DFT results

## intermetallic Mg4MnPd5 [P4/mmm]
PBEsol+DMFT results
remark: not the ground state
largest screened d-shell local moment in the paramagnetic phase: 3.944 μB
largest unscreened (instantaneous) d-shell local moment: 4.018 μB

## intermetallic Pt7Ni4 [P-1], -2% (010) biaxial strain
GGA-PBEsol results
cell volume per atom: 13.3 Å^3/atom

## silver iron tin selenide (AgFeSnSe4) [Imma], -1% (001) biaxial strain
r²SCAN results
calculated band-gap energy: 0.00 eV

## lead cadmium selenide (PbCd2Se3) [C2/c]
PET-OMAD-S (machine-learned potential) results
formation energy per atom: -0.48 eV/atom

## MnTe2 (manganese ditelluride) [Fd-3m]
SCAN+rVV10 results
remark: doubtful: differences from other cells or methods may come from unequal k-meshes, smearings or other settings
spin polarisation near the Fermi level: 66.49 %

## silver indium gallium sulfide (Ag2InGaS4) [P-3m1]
GGA-PBEsol results
bulk elastic modulus: 66 GPa

## Co2Au2TeO6 [C2/m], +3% (010) biaxial strain
r²SCAN results
maximum spin magnetic moment on a single atom: 2.671 μB
mean in-plane stress (negative in compression): 6.210 GPa

## NbSe2Cl2, sheet, +1% uniaxial strain in its plane, at right angles to a shortest lattice vector
GGA-PBEsol results
ionization energy: 5.20 eV